DFT (r2SCAN) run on HfMgSc2As4 in I4/mmm, #139, hydrogen in an interstitial position finished: binding energy of one added H atom = -1.02 eV, volume that one added H atom takes up = 1.8 Å³, change of the cell's net moment with one H atom added = 0.00 μB
hybrid DFT (HSE06) run on mercury thioindate in Fd-3m, #227 finished: calculated band gap = 1.42 eV [measured: band gap = 2.0 eV (spinel, 300 K, direct, optical)]
DFT (r2SCAN) run on AgTlF2 in R-3m, #166 finished: volume = 17.3 Å³ per atom
DFT (r2SCAN) run on RhAcSi3 in P4/nmm, #129 finished: volume = 18.9 Å³ per atom
r2SCAN+rVV10 run on TcTe7S4O27Cl in P1, #1 finished: bulk modulus = 27 GPa
DFT (LDA) run on Al2BeThYSi3(01-12) surface in P3m1, #156 finished: surface energy = 1.26 J/m²
HSE06, of the electrons alone, at long wavelengths run on Sr2CaWO6 in P21/c finished: birefringence = 0.017, refractive index = 1.941
DFT (r2SCAN) run on NiTaB2(100) surface in Pnma, #62, spin-unpolarized finished: work function = 4.33 eV
hybrid DFT (HSE06) run on Rb3KPd2Te2O10 in Pmmn finished: calculated band gap = 3.41 eV
DFT (r2SCAN) run on Ti2HfScN4 in R3m, #160 finished: energy of formation = -1.99 eV per atom
DFT (r2SCAN) run on RhZr2B5 in R-3m, #166 finished: net moment = 0.00 μB per atom
DFT (r2SCAN) run on Ir7Ti4Ge6(211) surface in Im-3m, #229 finished: work function = 4.38 eV
r2SCAN+rVV10 run on MoWBiKO8(001) surface in I-4, #82 finished: surface energy = 0.57 J/m²
DFT (r2SCAN) run on SnAl2BeN4 in Pmc21, #26 finished: density = 4.61 g/cm³, energy above competing phases = 49 meV/atom, cohesive energy = 5.20 eV/atom
DFT (r2SCAN) run on Pm5Si3 in I4/mcm, #140 finished: volume = 26.0 Å³ per atom
DFT (r2SCAN) run on HfMgGdRb3O6(001) surface in C2, #5 finished: ionization potential = 1.17 eV